We ran SOGGA11 on a neutral vanadium monovacancy (v_V) (site 2 of 2) in FeGaV2 (Ama2, #40) (pure-element reservoirs, 32-atom supercell) (remark: doubtful: it includes the strain energy of another functional's geometry) and found that its formation energy is 1.81 eV.